Computed values

PBEsol+DMFT run on alpha-Ti, -0.5% (11-20) biaxial strain finished: maximum PM-phase persistent d-shell moment = 0.129 μB, highest instantaneous on-site magnetic moment of the d electrons = 1.679 μB, quasiparticle mass renormalisation = 1.210
r2SCAN meta-GGA run on CeRu2BP (space group Cmcm) finished: bulk modulus B = 189 GPa
MACE-MPA-0 (machine-learned potential) run on YTi2Al4 (space group I4/mmm) finished: G_Hill = 55.50 GPa, Hill Young's modulus E_H = 137.6 GPa, C11 = 148.2 GPa, C12 = 69.44 GPa, C13 = 53.06 GPa, C33 = 145.7 GPa
TPSS run on TaMoNiAl (space group F-43m), +0.75% [001] uniaxial strain finished: calculated energy gap = 0.00 eV
HSE06+BSE run on SeO2 (space group Pmc21), -0.75% biaxial strain in the (100) plane finished: binding energy of the first direct exciton = 1.205 eV, first bright exciton energy E_X = 4.293 eV, onset of the high-absorption region (α ≥ 10/μm) = 4.120 eV, reflectivity R(λ = 589 nm) = 13.16 %, 589 nm refractive index = 2.139; vs experiment: unstrained SeO2 (P42/mbc): refractive index = 1.76 (at 589 nm)
SOGGA11 run on Co2NiIr2Al5 (space group P-1), C2/m order finished: magnetization M = 0.10 μB per atom
r2SCAN meta-GGA run on NiAuSn8 (space group C222), -2% (001) biaxial strain finished: maximum first-shell bond length around tin = 3.286 Å, perpendicular strain ε_⊥ along the (001) normal = 1.067 %
HSE06 hybrid DFT run on Cs2TlCrF6 (space group Fm-3m) finished: calculated energy gap = 5.51 eV
HSE06 hybrid DFT run on IrF4 (space group Fdd2) finished: calculated energy gap = 1.76 eV
r2SCAN meta-GGA run on PtNi7 (space group P-6m2), +2.4% biaxial strain in the (0001) plane, other dimensions held finished: average distance from each atom to its closest neighbor = 2.526 Å, shortest Pt–X distance (X in the first shell) = 2.569 Å, maximum first-shell bond length around platinum = 2.569 Å
r2SCAN meta-GGA run on Li2ZnTi3O8 (space group P2_13), +0.8% (001) biaxial strain finished: E_strain = 0.755 meV/atom, mean in-plane stress (negative in compression) = 1.474 GPa
r2SCAN meta-GGA run on Au2SnBi (space group R-3m) finished: mass per unit volume = 12.37 g cm⁻³, average distance from each atom to its closest neighbor = 2.861 Å, unit-cell parameter a = 4.112 Å, unit cell dimension c = 19.84 Å, shortest distance between gold and a neighbouring atom = 2.827 Å